Simulation summary

[DFT (r2SCAN)] B5P2AsSb2 (R3m), R3m ordering, 12% unlike pairs: harmonic mean of the directional hole effective masses = 0.247 m_0, E − E(R3m order, 25% unlike pairs) = 0.350 meV/atom
[r2SCAN+D3(BJ)-ATM] C6H5NO3 (P2_1/m), at 4 GPa: harmonic mean of the directional hole effective masses = 1.619 m_0
[TASK] InGaAl2BP5 (Cm): harmonic mean of the directional hole effective masses = 0.401 m_0
[PBEsol+D3(BJ)] InGeS3 (C2/m) (remark: doubtful): harmonic mean of the directional hole effective masses = 0.786 m_0